DD-PBE0 on HSE06 geometries predicts that C on O's site next to Hf on Zr's site in monoclinic ZrO2 (P21/c) (charge +1, spin 1/2, on the O site with 3 Zr at a mean 2.09 Å, about C1 symmetry, nucleus: Zr with 7 O at 2.04 to 2.29 Å, 3.15 Å from the atom with the most spin) (remark: the isotropic part lacks core polarization) has an axial ⁹¹Zr hyperfine coupling b (A∥ = a + 2b) of -2.13 MHz.

r2SCAN on HSE06 geometries predicts that Ta on Hf's site in HfZrO4 (Pc) (polar orthorhombic phase, Hf and Zr in alternate (001) planes, charge 0, spin 1/2, about C1 symmetry, nucleus: Zr with 7 O at 2.04 to 2.26 Å, 3.92 Å from the atom with the most spin) (remark: hardly checked against measurements for such a metal; the isotropic part lacks core polarization; in a test radical the isotropic part was over 25% off the all-electron value) has an axial ⁹¹Zr hyperfine coupling b (A∥ = a + 2b) of -0.74 MHz.